fluorinated monoclinic HfO2(-111), with 18.3 F per nm², reaction Hf* + F* + Hhfac(g) → Hf(hfac)* + HF(g) at a top Hf atom (originally bonded to already come out onto the surface, 6.3 Å from its site, and has 6 F), in a rebuilt form of the surface, 1.31 nm² cell / ωB97M-V//r²SCAN+rVV10 (remark: not checked against measurements; the surface has many rebuilt forms, and lower ones may exist; the surface is metastable, as it has a lower form) / reaction energy of the ligand's uptake: -0.53 eV
fluorinated α-Al2O3(0001), with 15.3 F per nm², reaction Al* + F* + HCOOH(g) → Al(HCOO)* + HF(g) at a top Al atom (originally bonded to 3 O and 3 F), 1.37 nm² cell / RPBE//r²SCAN+rVV10 (remark: not checked against measurements) / reaction energy of the ligand's uptake: 0.95 eV
α-AlF3(01-12) at its fivefold site, reaction Al* + F* + HCOOH(g) → Al(HCOO)* + HF(g) at a top Al atom (originally bonded to 5 F), 1.92 nm² cell / r²SCAN+rVV10 (remark: not checked against measurements) / reaction energy of the ligand's uptake: -1.12 eV
fluorinated wurtzite ZnO(10-10) with 11.9 F/nm², reaction Zn* + NMe3(g) → Zn(NMe3)* at a top Zn atom (originally bonded to 4 F and 1 O), A = 1.34 nm² per surface cell / rev-vdW-DF2//r²SCAN+rVV10 (remark: not checked against measurements; a state may be metastable; the surface is metastable, as it has a lower form) / reaction energy of the ligand's uptake: -1.08 eV
β-ZrF4 (-111) facet, reaction Zr* + F* + HCOOH(g) → Zr(HCOO)* + HF(g) at a top Zr atom (originally bonded to 6 F), A = 1.80 nm² per surface cell / ωB97M-V//r²SCAN+rVV10 (remark: not checked against measurements) / reaction energy of the ligand's uptake: 0.07 eV
β-ZrF4(100), reaction ZrBr* + F* + SiBr4(g) → ZrBr2* + SiFBr3(g) at a top Zr atom (originally bonded to 6 F), 1.54 nm² cell / HSE06-D3(BJ)//r²SCAN+rVV10 (remark: not checked against measurements; a state may be metastable) / reaction energy of the ligand's uptake: -0.18 eV
InF3(01-12) slab, reaction InI2* + F* + HI(g) → InI3* + HF(g) at a top In atom (originally bonded to 6 F), A = 1.17 nm² per surface cell / rev-vdW-DF2//r²SCAN+rVV10 (remark: not checked against measurements; a state may be metastable) / reaction energy of the ligand's uptake: 0.10 eV
amorphous HfF4, reaction Hf* + F* + Ga(NMe2)3(g) → Hf(NMe2)* + GaF(NMe2)2(g) at a top Hf atom (originally bonded to 6 F), 1.39 nm² cell / ωB97M-V//r²SCAN+rVV10 (remark: not checked against measurements; one site of one small amorphous model) / reaction energy of the ligand's uptake: 0.08 eV
ScF3 (100) facet at its site of sixfold coordination, reaction ScI* + F* + HI(g) → ScI2* + HF(g) at a top Sc atom (originally bonded to 6 F), A = 1.62 nm² per surface cell / rev-vdW-DF2//r²SCAN+rVV10 (remark: not checked against measurements) / reaction energy of the ligand's uptake: 0.16 eV
GaF3(01-12), fivefold site, reaction Ga* + PMe3(g) → Ga(PMe3)* at a top Ga atom (originally bonded to 5 F), A = 2.01 nm² per surface cell / ωB97M-V//r²SCAN+rVV10 (remark: not checked against measurements) / reaction energy of the ligand's uptake: -2.53 eV